Computed values

reaction Ir(EtCp)(cod)* + O* → Ir(cyclo[C(CHCH3)CHCHCHCH])(cod)* + OH* on Ir(111), cod: 1,5-cyclooctadiene by harmonic transition-state theory on optB88-vdW//rev-vdW-DF2 (remark: the same calculation in rev-vdW-DF2 missed its lab check on barriers; an adsorbate's ring lies on the surface, and has nearly left its metal) -> log10 of the backward rate constant in s⁻¹ (300 °C, per site at unit coverages) -16.7